Simulation summary

DFT (PBEsol) gives zinc substituting for aluminum in intermetallic TaFeIrAl (I-4m2, No. 119) (1 out of 8) a density of states within about 0.4 eV of the Fermi level of 0.417 states/eV per atom, a net spin moment of the cell of 0.000 μB and a largest spin moment on one atom of 1.293 μB.
HSE06 hybrid DFT gives chlorine substituting for selenium (next to 2 Mn) in cesium gadolinium manganese selenide CsGdMnSe3 (Cmcm, No. 63) (1 out of 18) (remark: not the ground state) a calculated widest gap near the Fermi level of 1.719 eV, a net spin moment of the cell of 71 μB and a largest spin moment on one atom of 6.886 μB.
HSE03+SOC gives the (001) surface of AuCuSeS3 (P21/m, No. 11) (22.9 Å slab) an electron affinity of 4.43 eV.
r2SCAN meta-GGA predicts that cadmium substituting for magnesium (14-fold site) in intermetallic Mg4Sc5Al (P4/mmm, No. 123) (1 out of 16) has a density of states within about 0.4 eV of the Fermi level of 0.861 states/eV per atom.
HSE06 hybrid DFT predicts that the indium gallium phosphide InGa2P3 (C2/m, No. 12) has a calculated band gap of 1.24 eV.
r2SCAN+SOC predicts that the neutral zirconium vacancy (site 3 of 8) in zirconium arsenide Zr7As4 (P-1, No. 2) (Zr-rich limit, 44-atom supercell) (remark: doubtful: it includes the strain energy of another functional's geometry) has a formation energy of 2.41 eV.
HSE06 hybrid DFT predicts that ilmenite-type LiNbO3 (R-3, No. 148) has a calculated widest gap near the Fermi level of 5.488 eV and a calculated gap between filled and empty levels of 5.488 eV. Experiment gives LiNbO3 (trigonal, R3c) a band gap of 4.2 eV (single crystal).
r2SCAN meta-GGA predicts that magnesium substituting for silver (4-fold site) in intermetallic Ba2PdAg3Bi4 (P-4m2, No. 115) (with 8.33% magnesium) (remark: doubtful) has a density of states within about 0.4 eV of the Fermi level of 0.414 states/eV per atom.
rVV10 gives a neutral Se vacancy (site 3 of 3) in HfSeTe (Cm) (27-atom cell) a mean outward shift of the defect site's first shell of neighbours of 0.322 Å and a largest shift of a host atom of 0.325 Å.
r2SCAN+rVV10 predicts that an atomically thin sheet of Sb6S4Se2Te3 (Cm, No. 8) (1-layer-thick film) has a hole mass (harmonic mean over directions) of 0.351 m_e.
DFT-LDA gives the (010) surface of Sc3SiTe2 (C2/m, No. 12) (6.0 Å slab) a density of states within about 0.2 eV of the Fermi level of 0.656 states/eV per atom.
r2SCAN meta-GGA gives HfTaSi (P4/mbm) a density of 12.53 g/cm³, a mean distance to the nearest neighbour of 2.623 Å, a lattice constant a of 6.313 Å, a lattice constant c of 5.157 Å and a mean distance from Hf to its 15 nearest neighbours of 3.091 Å.
rev-vdW-DF2 gives the (11-20) surface of ordered Ba0.75Sr0.25 (P-6m2, No. 187) (4.3 Å slab) (remark: doubtful: it includes the strain energy of another functional's geometry) a surface energy of 0.41 J/m².
HSE06+D3(BJ) predicts that As substituting for Se (site 2 of 4) in Hf2SnS2Se4 (P3m1) (1 in 16) has a calculated widest gap near the Fermi level of 0.620 eV and a calculated gap between filled and empty levels of 0.000 eV.
r2SCAN+D3(BJ) gives Y4HfRh5 (P4/mmm) a density of states within about 0.2 eV of the Fermi level of 0.457 states/eV per atom.
DFT (PBEsol) predicts that the (001) surface of vanadium tungsten silicide V2WSi6 (C222, No. 21) (12.7 Å slab) has a work function of 4.19 eV.
r2SCAN meta-GGA gives gold substituting for zinc (5-fold site) in intermetallic Sr2PtZn3Ga4 (C222, No. 21) (1 out of 9) a density of states within about 0.4 eV of the Fermi level of 0.404 states/eV per atom.
HSE12s gives the (001) surface of Ag4ZnIn2 (C2/m) (14.6 Å film) a work function of 3.96 eV.
LAK predicts that AgInSeTe (Cc) has a hole mass (harmonic mean over directions) of 0.221 m_e.
r2SCAN meta-GGA gives a (110) film of TiMnIrZn (about 8 Å thick, with Zr for the outermost Ti) a work function of 4.35 eV.
HSE06+D3(BJ) gives chlorine substituting for sulfur (site 6 of 7) in ordered WVS3.5Se0.5 (P3m1, No. 156) (1 out of 21) a density of states within about 0.4 eV of the Fermi level of 0.097 states/eV per atom, a spin polarisation near the Fermi level of -42.44 %, a net spin moment of the cell of 5.268 μB and a largest spin moment on one atom of 1.181 μB.
DFT (PBEsol) predicts that a neutral Rh interstitial in CaMg8Rh4 (C2/m) (26-atom cell, from the pure elements) has a formation energy of 0.21 eV.
MACE-MPA-0 (machine-learned potential) predicts that a neutral Pt vacancy (site 1 of 3) in SnPt3SSe7 (P3m1) (36-atom cell, from the pure elements) (remark: doubtful: it includes the strain energy of another functional's geometry) has a formation energy of 2.88 eV.
r2SCAN+SOC gives the (100) surface of TlSe-type In0.5Ga0.5Se (I4/mcm, No. 140) (12.2 Å slab) a density of states within about 0.2 eV of the Fermi level of 0.166 states/eV per atom.
HSE06 hybrid DFT predicts that the (11-20) surface of intermetallic Ru2CoNi3 (P3m1, No. 156) (3.9 Å slab) (remark: doubtful: it includes the strain energy of another functional's geometry) has a surface energy of 2.22 J/m².
SCAN+rVV10 gives the (110) surface of intermetallic LaPt3Al2 (Cmcm, No. 63) (12.7 Å slab) (remark: doubtful: it includes the strain energy of another functional's geometry) a surface energy of 1.85 J/m².
MS-PBEl predicts that Sc5Sb4Bi (Immm, No. 71) (remark: doubtful: it includes the strain energy of another functional's geometry) has a formation energy of -0.93 eV per atom.
HSE06 hybrid DFT gives intermetallic TiCu2Al (P63/mmc, No. 194) a density of states within about 0.4 eV of the Fermi level of 0.319 states/eV per atom.
r2SCAN meta-GGA gives Sc4ZnSeS2 (P2/m, No. 10) a density of states within about 0.4 eV of the Fermi level of 0.461 states/eV per atom.
DFT-LDA gives an atomically thin sheet of La2SeF2Cl2 (R-3m, No. 166) (1-layer-thick film) a hole mass (harmonic mean over directions) of 0.586 m_e.
DFT-LDA predicts that a (11-20) slab of intermetallic TiAuAl (thickness ≈ 9 Å) has a work function of 4.82 eV.
HSE06+D3(BJ) gives ordered Hf0.75Ti0.25Se2 (P2/m, No. 10) a density of states within about 0.4 eV of the Fermi level of 0.024 states/eV per atom.